First-principles data

With r²SCAN+rVV10, we obtain for monoclinic (P21/c) HfO2 with Pr on 12.5% of the cation sites and compensating vacancies on 3.12% of the O sites (stress-free, one quasi-random Hf28Pr4O62 cell) a monoclinic cell angle of 98.6 degrees and a V per cation of 35.48 Å³.
Calculations on baddeleyite-type (P21/c) Hf0.5Zr0.5O2 with Si substituting 3.12% of the cations and uncompensated vacancies on 1.56% of the O sites (fully relaxed, single Zr16Hf15SiO63 SQS) with r²SCAN+rVV10 yield a monoclinic cell angle of 99.1 degrees and a V per cation of 34.42 Å³.
With r²SCAN+rVV10, we obtain for monoclinic HfO2 (P21/c) alloyed with In and Nb at 3.12% and 3.12% of the metal sites, respectively (fully relaxed, single Hf30InNbO64 SQS) a monoclinic cell angle of 99.2 degrees and a V per cation of 34.23 Å³.
With r²SCAN+rVV10, we obtain for monoclinic (P21/c) Hf0.5Zr0.5O2 with La on 6.25% of the cation sites and P on 6.25% of the cation sites (stress-free, one quasi-random Hf14Zr14La2P2O64 cell) a monoclinic cell angle of 99.2 degrees and a V per cation of 35.67 Å³.
Calculations on monoclinic (P21/c) ZrO2 with Sm on 6.25% of the cation sites and compensating vacancies on 1.56% of the O sites (stress-free, one quasi-random Zr30Sm2O63 cell) with r²SCAN+rVV10 yield a monoclinic cell angle of 99.1 degrees and a V per cation of 35.72 Å³.
Calculations on monoclinic (P21/c) Hf0.5Zr0.5O2 with Gd on 6.25% of the cation sites, Ge on 3.12% of the cation sites and compensating vacancies on 1.56% of the O sites (stress-free, one quasi-random Zr15Hf14Gd2GeO63 cell) with r²SCAN+rVV10 yield a monoclinic cell angle of 99.3 degrees and a V per cation of 35.10 Å³.
Calculations on monoclinic (P21/c) ZrO2 with Dy on 12.5% of the cation sites and compensating vacancies on 3.12% of the O sites (stress-free, one quasi-random Zr28Dy4O62 cell) with r²SCAN+rVV10 yield a monoclinic cell angle of 98.8 degrees and a V per cation of 35.74 Å³.
Calculations on O-deficient, Mn-doped monoclinic ZrO2 (P21/c), 6.25% of cation sites holding Mn and 3.12% of O sites empty for charge neutrality (fully relaxed, single Zr30Mn2O62 SQS) with r²SCAN+rVV10 yield a monoclinic cell angle of 99.4 degrees, a V per cation of 35.05 Å³ and a M_tot per cell (spin only, FM start) of 10 μB.
With r²SCAN+rVV10, we obtain for ZrO2 (monoclinic, P21/c) (lattice-matched to the polar phase's (011) plane under 0% biaxial strain, in its own preferred orientation by energy) a monoclinic cell angle of 94.2 degrees, a V per cation of 36.42 Å³ and an in-plane film stress, averaged over the two in-plane directions (tensile > 0) of 10.2 GPa.